Simulation summary

Task: estimate the r2SCAN meta-GGA result for tetragonal-phase WSi2(110) / TiN(111) (Ti-terminated) coincidence interface containing interstitial B (minimum-energy interstitial site, 1 solute atom/0.71 nm², supercell matching 4:9 surface cells, rotation θ = 0.2°, ε(TiN) = 1.2%, 0.4%) (remark: not checked against measurements; an idealized interface, with no sites tried inside the TiN).
Answer: segregation energy from an interstitial site in bulk WSi2 (negative if bound) -2.59 eV

Task: estimate the RPBE result for the O interstitial in the (211) twin boundary of WSi2 with the C11b structure (solute coverage of one atom per 0.85 nm²) (remark: not checked against measurements).
Answer: segregation energy from an interstitial site in bulk WSi2 (negative if bound) (most stable site) -1.94 eV